We ran transition-state theory on rev-vdW-DF2 on a single S atom adsorbed on monolayer 1T-PtS₂ (remark: the same calculation in r2SCAN+rVV10 missed its lab check on barriers; the prefactor is assumed, and may be tenfold off) and found that its site-to-site jump frequency per path along the easiest direction at 25 °C is 1.1e-09 s⁻¹, its site-to-site jump frequency per path along the easiest direction at 100 °C is 3.2e-05 s⁻¹, its site-to-site jump frequency per path along the easiest direction at 250 °C is 4.4 s⁻¹ and its site-to-site jump frequency per path along the easiest direction at 400 °C is 3200 s⁻¹.
We ran transition-state theory on PBEsol with r²SCAN+rVV10's prefactor on an isolated Co adatom on 2 ML of pseudomorphic W on Ta(110) (remark: not checked against measurements; the added element's arrangement is assumed) and found that its site-to-site jump frequency per path along the easiest direction at 25 °C is 280 s⁻¹, its site-to-site jump frequency per path along the easiest direction at 100 °C is 27000 s⁻¹, its site-to-site jump frequency per path along the easiest direction at 250 °C is 4.9e+06 s⁻¹ and its site-to-site jump frequency per path along the easiest direction at 400 °C is 8.7e+07 s⁻¹.
When a single Os adatom on Ag(111) is calculated with transition-state theory on PBEsol with r²SCAN+rVV10's prefactor (remark: the same calculation in r2SCAN+rVV10 missed its lab check on barriers; only a scale, as the barrier is under 3 kT), the site-to-site jump frequency per path along the easiest direction at 25 °C is 3.4e+11 s⁻¹, the site-to-site jump frequency per path along the easiest direction at 100 °C is 4.6e+11 s⁻¹, the site-to-site jump frequency per path along the easiest direction at 250 °C is 6.3e+11 s⁻¹ and the site-to-site jump frequency per path along the easiest direction at 400 °C is 7.5e+11 s⁻¹.
We ran transition-state theory on r²SCAN+rVV10 on an individual Mg atom on the (111) surface of Al (remark: this method missed its lab check on barriers; only a scale, as the barrier is under 3 kT) and found that its site-to-site jump frequency per path along the easiest direction at 25 °C is 5.7e+11 s⁻¹, its site-to-site jump frequency per path along the easiest direction at 100 °C is 7.4e+11 s⁻¹, its site-to-site jump frequency per path along the easiest direction at 250 °C is 9.8e+11 s⁻¹ and its site-to-site jump frequency per path along the easiest direction at 400 °C is 1.1e+12 s⁻¹.
We ran transition-state theory on RPBE with r²SCAN+rVV10's prefactor on an individual silver atom adsorbed on the (100) surface of copper under an equibiaxial compressive strain of 3% (remark: not checked against measurements) and found that its site-to-site jump frequency per path along the easiest direction at 25 °C is 2.4e+07 s⁻¹, its site-to-site jump frequency per path along the easiest direction at 100 °C is 2.4e+08 s⁻¹, its site-to-site jump frequency per path along the easiest direction at 250 °C is 3.2e+09 s⁻¹ and its site-to-site jump frequency per path along the easiest direction at 400 °C is 1.4e+10 s⁻¹.
We ran transition-state theory on r²SCAN+rVV10 with PBEsol's prefactor on the Co monomer on Ru(0001) with a quarter of the first-layer atoms replaced by Zn (remark: not checked against measurements; the slab's magnetism may be an artefact; the added element's arrangement is assumed) and found that its site-to-site jump frequency per path along the easiest direction at 25 °C is 9200 s⁻¹, its site-to-site jump frequency per path along the easiest direction at 100 °C is 490000 s⁻¹, its site-to-site jump frequency per path along the easiest direction at 250 °C is 4.6e+07 s⁻¹ and its site-to-site jump frequency per path along the easiest direction at 400 °C is 5.8e+08 s⁻¹.
We ran transition-state theory on r²SCAN+rVV10 on an individual Fe atom on the (0001) surface of Mg (remark: this method missed its lab check on barriers; only a scale, as the barrier is under 3 kT) and found that its site-to-site jump frequency per path along the easiest direction at 25 °C is 6.6e+11 s⁻¹, its site-to-site jump frequency per path along the easiest direction at 100 °C is 7.8e+11 s⁻¹, its site-to-site jump frequency per path along the easiest direction at 250 °C is 9.5e+11 s⁻¹ and its site-to-site jump frequency per path along the easiest direction at 400 °C is 1.1e+12 s⁻¹.
We ran transition-state theory on r²SCAN+rVV10 on Ga/NiSi(010) (single adatom, clean surface, Pnma setting with b shortest) (remark: this method missed its lab check on barriers; probably depends on the cell's size; the thin slab distorts; the surface is metastable, as it has a lower form) and found that its site-to-site jump frequency per path along the easiest direction at 25 °C is 1600 s⁻¹, its site-to-site jump frequency per path along the easiest direction at 100 °C is 110000 s⁻¹, its site-to-site jump frequency per path along the easiest direction at 250 °C is 1.5e+07 s⁻¹ and its site-to-site jump frequency per path along the easiest direction at 400 °C is 2.2e+08 s⁻¹.
We ran transition-state theory on r²SCAN+rVV10 on a single V adatom on 4H-SiC(0001), with one H on each top Si atom (remark: this method missed its lab check on barriers; only a scale, as the barrier is under 3 kT) and found that its site-to-site jump frequency per path along the easiest direction at 400 °C is 5.2e+11 s⁻¹.
When an individual nickel atom adsorbed on the (0001) surface of titanium under an equibiaxial compressive strain of 3% is calculated with transition-state theory on r²SCAN+rVV10 with PBEsol's prefactor (remark: not checked against measurements; probably depends on the cell's size; the clean slab's structure differs between functionals), the site-to-site jump frequency per path along the easiest direction at 25 °C is 3.4e+10 s⁻¹ and the site-to-site jump frequency per path along the easiest direction at 100 °C is 8.1e+10 s⁻¹.
We ran transition-state theory on PBEsol with r²SCAN+rVV10's prefactor on a single Cr adatom on Rh(100) (remark: the same calculation in r2SCAN+rVV10 missed its lab check on barriers; functionals disagree on its spin) and found that its site-to-site jump frequency per path along the easiest direction at 25 °C is 0.44 s⁻¹, its site-to-site jump frequency per path along the easiest direction at 100 °C is 170 s⁻¹, its site-to-site jump frequency per path along the easiest direction at 250 °C is 160000 s⁻¹ and its site-to-site jump frequency per path along the easiest direction at 400 °C is 7e+06 s⁻¹.
We ran transition-state theory on r²SCAN+rVV10 on a single Pd adatom on Si(111), with one H on each top Si atom (remark: this method missed its lab check on barriers; the adatom is metastable, as it's lower once it enters or rearranges the surface; it lies within the top layers, so is no ordinary adatom; the saddle lies beneath the surface; only a scale, as the barrier is under 3 kT) and found that its site-to-site jump frequency per path along the easiest direction at 400 °C is 1.3e+11 s⁻¹.
We ran transition-state theory on RPBE with r²SCAN+rVV10's prefactor on an isolated In atom on TiN(111) capped with a complete layer of F on the lattice sites of the next N layer (remark: the same calculation in r2SCAN+rVV10 missed its lab check on barriers; an idealized termination; only a scale, as the barrier is under 3 kT) and found that its site-to-site jump frequency per path along the easiest direction at 25 °C is 1.6e+11 s⁻¹, its site-to-site jump frequency per path along the easiest direction at 100 °C is 2.4e+11 s⁻¹, its site-to-site jump frequency per path along the easiest direction at 250 °C is 3.8e+11 s⁻¹ and its site-to-site jump frequency per path along the easiest direction at 400 °C is 4.9e+11 s⁻¹.
We ran transition-state theory on rev-vdW-DF2 on a single Re adatom on graphene (remark: the same calculation in r2SCAN+rVV10 missed its lab check on barriers; the search for paths was incomplete; functionals disagree on its spin; the prefactor is assumed, and may be tenfold off; only a scale, as the barrier is under 3 kT) and found that its site-to-site jump frequency per path along the easiest direction at 25 °C is 6e+12 s⁻¹, its site-to-site jump frequency per path along the easiest direction at 100 °C is 7.5e+12 s⁻¹, its site-to-site jump frequency per path along the easiest direction at 250 °C is 1.1e+13 s⁻¹ and its site-to-site jump frequency per path along the easiest direction at 400 °C is 1.4e+13 s⁻¹.
When a single Os atom adsorbed on monolayer 1T-ZrS₂ is calculated with transition-state theory on PBEsol (remark: the same calculation in r2SCAN+rVV10 missed its lab check on barriers; assumes that the spin changes freely along the path; the prefactor is assumed, and may be tenfold off), the site-to-site jump frequency per path along the easiest direction at 25 °C is 3.9 s⁻¹, the site-to-site jump frequency per path along the easiest direction at 100 °C is 1400 s⁻¹, the site-to-site jump frequency per path along the easiest direction at 250 °C is 1.2e+06 s⁻¹ and the site-to-site jump frequency per path along the easiest direction at 400 °C is 5.5e+07 s⁻¹.
When an individual Pt atom on the (100) surface of Nb is calculated with transition-state theory on RPBE with r²SCAN+rVV10's prefactor (remark: the same calculation in r2SCAN+rVV10 missed its lab check on barriers), the site-to-site jump frequency per path along the easiest direction at 25 °C is 5e-07 s⁻¹, the site-to-site jump frequency per path along the easiest direction at 100 °C is 0.0027 s⁻¹, the site-to-site jump frequency per path along the easiest direction at 250 °C is 49 s⁻¹ and the site-to-site jump frequency per path along the easiest direction at 400 °C is 11000 s⁻¹.